| crystal | symmetry | case | functional | density of states within about 0.4 eV of the Fermi level [states/eV per atom] |
|---|---|---|---|---|
| NiCu2Zn3 | P4/mmm | - | MS-PBEl | 0.332 |
| NbOZr3 | #221 | C substituting for O, 1 out of 8 | r2SCAN | 0.684 |